## CH3 on Ru(0001) precovered with C8H12 (1,5-cyclooctadiene) at 1.3 per nm², 1.59 nm² cell, cod: 1,5-cyclooctadiene
rev-vdW-DF2 results
d_min(C–Ru), adsorbate C to surface Ru: 2.28 angstrom
longest C-H bond length in the adsorbate: 1.13 angstrom